Task: estimate the PBEsol on HSE06 geometries result for V_{O}–V_{Hf} in baddeleyite-type HfO2 (charge -3, spin 1/2, on the O site with 3 Hf at a mean 2.08 Å, about C1 symmetry, nucleus: Hf with 6 O at 2.03 to 2.23 Å, with the most spin) (remark: hardly checked against measurements for such a metal; the orbital term is left out, and may be large; the isotropic part lacks core polarization).
Answer: ¹⁷⁷Hf isotropic hyperfine parameter a_iso 260 MHz and ¹⁷⁷Hf dipolar HFC A_dip (A∥ = A_iso + 2A_dip) 15.0 MHz